formula & symmetry & case & method & remark & result \\
\hline
tetragonal Ta$_{2}$Pd & P4/nmm, tetragonal & - & PBEsol+DMFT & - & largest lasting moment of a d shell in the paramagnet 0.018 μB; largest instantaneous moment of a d shell 0.805 μB; mass enhancement of the quasiparticles 1.005 \\
rhombohedral Pt$_{6}$Zn$_{8}$Al & R-3, rhombohedral & - & DFT (r2SCAN) & - & density of states within about 0.4 eV of the Fermi level 0.358 states/eV per atom \\
triclinic In$_{5}$SnSbAs$_{2}$Te & P1, triclinic & - & PBEsol+D3 & doubtful: it includes the strain energy of another functional's geometry & energy of mixing from In5SnSb3Te and In5SnAs3Te in the P1 structure 2.423 meV/atom \\
cubic K$_{4}$Ta$_{3}$BiO$_{12}$ & Im-3m, cubic & - & MACE-MPA-0 (machine-learned potential) & - & volume 14 Å³/atom \\
Rb4AuBr2Cl & P2/m & - & hybrid DFT (HSE06) & - & calculated band gap 4.0 eV \\
K2SiH6 & P-3m1 & (11-20) surface, 5.3 Å film & DFT (LDA) & - & ionization energy 3.4 eV \\
Mn2Ir2Ni5 & C2/m & - & DFT (PBEsol) & - & energy of formation -0.1 eV/atom \\
rhombohedral CsLaSTe & R3m, rhombohedral & Y dopant on a La site (Y$_\text{La}$), 1 in 13 & r2SCAN+rVV10+SOC & doubtful: it includes the strain energy of another functional's geometry & substitution energy 0.3 eV \\
tetragonal SmOBr(100) surface & P4/nmm, tetragonal & 5.8 Å film & DFT (PBEsol) & - & work function 4.6 eV \\
orthorhombic Y$_{2}$ScAu(100) surface & Imm2, orthorhombic & 7.1 Å film & SCAN+rVV10 & doubtful: it includes the strain energy of another functional's geometry & surface energy 1.4 J/m2 \\
orthorhombic La$_{6}$Ag$_{6}$BiSb$_{5}$ & Cmc2$_{1}$, orthorhombic & far pair & DFT (r2SCAN) & - & interaction energy of the pair (negative for attraction) -0.003 eV \\
hexagonal SrPt$_{3}$Si$_{2}$ & P6$_{3}$/mmc, hexagonal & neutral O interstitial (O$_\text{i}$), 36-atom cell & DFT (PBEsol) & doubtful & density of states within about 0.4 eV of the Fermi level 0.416 states/eV per atom \\
orthorhombic Hg$_{2}$ZnS$_{3}$(010) surface & Cmc2$_{1}$, orthorhombic & 7.0 Å film & SevenNet-l3i5 (machine-learned potential) & - & surface energy 0.2 J/m2 \\
orthorhombic Mg$_{3}$V$_{2}$O$_{8}$ & Cmce, orthorhombic & Pt dopant on a vanadium site (Pt$_\text{V}$), 1 in 4 & SCAN & - & net spin moment of the cell 1 μB; largest spin moment on one atom 0.423 μB \\
monoclinic In$_{5}$As$_{3}$Sb$_{2}$ & C2/m, monoclinic & neutral vacant Sb site (Va$_\text{Sb}$), 30-atom cell, from the pure elements & hybrid DFT (HSE06) & doubtful: it includes the strain energy of another functional's geometry & defect formation energy -0.3 eV \\
hexagonal CaZnPH(11-20) surface & P6$_{3}$mc, hexagonal & 4.0 Å film & DFT (r2SCAN) & - & surface energy 0.7 J/m2 \\